First-principles data

orthorhombic ZnNiPt$_{3}$ (space group Cmcm, No. 63), AFM stacking of FM (001) layers / DFT (r2SCAN) / cell volume per atom 14 A^3/atom
tetragonal In$_{3}$NiAg$_{12}$ (space group P4/mmm, No. 123) / DFT-LDA (remark: doubtful: it includes the strain energy of another functional's geometry) / formation enthalpy 0.0 eV/atom
Pb4Si3 (space group R3m), on the lattice of Sn4Si3 / MS-B86bl / D(E) averaged from about 0.4 eV below to about 0.4 eV above E$_{F}$ 0.217 states/eV per atom
monoclinic V$_{2}$Ti$_{2}$Si$_{2}$C (space group Cm, No. 8), P = 12 GPa / DFT (r2SCAN) / cell length a 9.800 Å / b-axis length 2.934 Å / c 7.137 Å / mass per unit volume 5.085 g/cm^3 / average nearest-neighbor distance 2.136 Å / shortest Si nearest-neighbour distance 2.400 Å